Computed values

monoclinic gallium(III) oxide in C2/m
functional: GGA-PBEsol
average distance from the Ga site to its first coordination shell: 2.184 Å

hexagonal intermetallic Ta₆FeBi₂ in P6̄2m
functional: GGA-PBEsol
volume per atom: 18.4 Å³ per atom

TiTaFeIr in F-43m
functional: r²SCAN
magnetic moment: 0.41 μB/atom

hexagonal intermetallic TiW₂ in P6₃/mmc
functional: EAM (force field)
C44: 62.43 GPa
isotropic Poisson ratio (VRH): 0.318
isotropic aggregate VP: 4.631 km s⁻¹
speed of sound (shear waves, polycrystal): 2.393 km s⁻¹
elastic Debye temperature θD: 303.3 K

RuCoCuAl in P4mm, +1.5% shear strain between [001] and [110]
functional: MVS
magnetic moment: 0.55 μB/atom

tetragonal chromium aluminum fluoride (CrAlF₆) in P4/mmm, spins up-up-down
functional: PBEsol+U
remark: doubtful
relative energy (ferromagnetic start = 0): -16.89 meV per Cr atom

tetragonal gold bismuth telluride (Au₃BiTe₄) in I4/mmm, on the lattice of In3BiTe4
functional: HSE
calculated electronic band gap: 0.00 eV

tetragonal intermetallic VCr₂Mn₃ in P4/mmm
functional: MACE-MPA-0 (machine-learned potential)
volume per atom: 11.8 Å³ per atom

PdFe2Te4 in C2/m, spins parallel
functional: AM05
volume per atom: 20.5 Å³ per atom

tetragonal yttrium lutetium antimonide (YLuSb) in P4/nmm, on the lattice of YScSb
functional: HSE
density of electronic states g(E) within roughly 0.2 eV on either side of the Fermi level: 0.514 states/eV per atom

tetragonal calcium aluminum telluride (CaAl₂Te₄) in P4̄2m
functional: PET-OMAD-S (machine-learned potential)
volume per atom: 35.7 Å³ per atom

monoclinic nickel silver tin antimonide (Ni₃AgSn₂Sb) in Cm
functional: LAK
remark: doubtful: it includes the strain energy of another functional's geometry
enthalpy of formation: 0.08 eV per atom

cubic sodium silver manganese hydride (NaAgMnH₆) in F4̄3m
functional: GGA-PBEsol
magnetic moment: 0.33 μB/atom

thortveitite-type magnesium diphosphate
functional: GGA-PBEsol
calculated lowest direct bandgap: 5.639 eV

CaH2F4 in Fddd
functional: GGA-PBEsol
volume per atom: 10.6 Å³ per atom

orthorhombic ordered HgSe₀.₅Te₀.₅ in I2₁2₁2₁
functional: r²SCAN
crystallographic density Dx: 7.769 g/cm^3
mean nearest-neighbour (NN) spacing: 2.715 Å
lattice constant a: 6.379 Å
unit-cell parameter b: 6.400 Å
c-axis length: 25.46 Å

orthorhombic titanium zirconium carbide (Ti₃ZrC₃) in Cmcm
functional: DFT-LDA
density of electronic states g(E) within roughly 0.4 eV on either side of the Fermi level: 0.461 states/eV per atom

UAs2 in P4/nmm
functional: r²SCAN
magnetic moment: 0.61 μB/atom

tetragonal In₃P₂As in P4̄m2, P-4m2 order with 44% unlike pairs
functional: GFN1-xTB (tight binding)
C44: 24.25 GPa
isotropic Poisson ratio (VRH): 0.359
Vickers hardness (empirical model): 2.941 GPa
isotropic aggregate VP: 4.238 km s⁻¹
speed of sound (shear waves, polycrystal): 1.988 km s⁻¹
elastic Debye temperature θD: 222.0 K

monoclinic manganese chloride in P2₁, on the lattice of CrCl2
functional: HSE
maximum spin magnetic moment on a single atom: 4.594 μ_B

TiCo4Pt in F-43m
functional: r²SCAN+rVV10
remark: doubtful
enthalpy of formation: -0.30 eV per atom

tetragonal NpCuNO in P4/nmm
functional: PBEsol+SOC
magnetic moment: 0.66 μB/atom

Pd2AuAl in P4/mmm
functional: r²SCAN
volume per atom: 15.1 Å³ per atom

orthorhombic intermetallic La₂Pd₃Au₄ in Fmmm
functional: r²SCAN
longest center-to-vertex distance in the La coordination polyhedron: 3.661 Å

tetragonal intermetallic NiPd₂Fe in P4/mmm, +2% biaxial strain in the (001) plane, other dimensions held
functional: HSE
magnetic moment: 1.31 μB/atom

tetragonal La₃O₄At in P4/mmm
functional: r²SCAN
enthalpy of formation: -3.52 eV per atom

tetragonal intermetallic Ti₂NbMo₅ in P4₂/mmc
functional: SOGGA11
remark: doubtful: it includes the strain energy of another functional's geometry
enthalpy of formation: -0.09 eV per atom

hexagonal ordered Li₃As₀.₅Sb₀.₅ in P6̄m2
functional: WC
enthalpy of formation: -0.68 eV per atom

CoPt5 in P4/mmm
functional: EAM (force field)
VRH shear modulus G: 67.95 GPa
Young's modulus (Voigt–Reuss–Hill average): 188.0 GPa
C11: 381.8 GPa
C12: 210.0 GPa
C13: 236.6 GPa
C33: 300.4 GPa

Ba2Y2S5 in Ima2
functional: HSE
calculated electronic band gap: 2.90 eV

triclinic C₁₄H₁₆Cl₂N₂O₆ in P1̄, +2.4% biaxial strain in the (100) plane, other dimensions held
functional: HSE06+D3(BJ)
calculated electronic band gap: 2.49 eV

FePdNi in C2/m
functional: MACE-MPA-0 (machine-learned potential)
incompressibility: 178 GPa